DFT results

With SCAN+rVV10, we obtain for a (0 0 1) slab of orthorhombic RbTlAu2I4 (I222) (13.0 Å film) an electron affinity of 3.23 eV.
With LDA, we obtain for a (1 0 0) slab of monoclinic NaAgF2 (C2/m) (10.9 Å film) an electron affinity of 4.26 eV.
With GGA-PBEsol, we obtain for a (0 1 0) slab of monoclinic Ba2CoB2O6 (C2/m) (7.9 Å film) (remark: not the ground state) an electron affinity of 3.61 eV.
With GGA-PBEsol, we obtain for the (001) surface of InSeO3F (P-1) (6.5 Å film) an electron affinity of 3.67 eV.
With HSE12s, we obtain for an ultrathin sheet of monoclinic PbMn2I6 (C2/m) (2 layers) an electron affinity of 3.04 eV.
With HSE, we obtain for a (1 0 0) slab of perovskite InCrO3 (5.4 Å film) (remark: not the ground state) an electron affinity of 4.43 eV.
Calculations on a (110) film of Sr2AuBi (about 8 Å thick, with Sb for the outermost Bi) with HSE12s+SOC yield an electron affinity of 2.95 eV.
With mBEEF, we obtain for a (1 0 0) slab of tetragonal In2GaPSb2 (I-4m2) (4.4 Å film) an electron affinity of 4.03 eV.
Calculations on the (101) surface of Pb2SeTe (P4/nmm) (8.4 Å film) with TASK yield an electron affinity of 3.09 eV.
Calculations on a (1 0 0) slab of orthorhombic Cu2ZnO3 (Pmmn) (3.9 Å film) with r²SCAN yield an electron affinity of 5.29 eV.
Calculations on the (110) surface of SrAuAs (I41md) (6.2 Å film) with GGA-PBEsol yield an electron affinity of 3.20 eV.
Calculations on a sheet of Bi3InSb2Te9 with LDA (remark: doubtful) yield an electron affinity of 4.79 eV.
With vdW-DF2, we obtain for a (10-11) slab of trigonal BaCa2P2 (P-3m1) (7.2 Å film) an electron affinity of 2.38 eV.
Calculations on a (0 1 0) slab of monoclinic SrCa4S5 (C2/m) (8.1 Å film) with HISS yield an electron affinity of 1.71 eV.
Calculations on an ultrathin sheet of orthorhombic GeSbTe (Pnna) (1 layer) with HISS yield an electron affinity of 3.60 eV.
Calculations on a (0 0 1) slab of triclinic V2Se3 (P-1) (7.8 Å film) with HSEsol (remark: not the ground state; doubtful: this k-mesh is coarse for a metal) yield an electron affinity of 4.85 eV.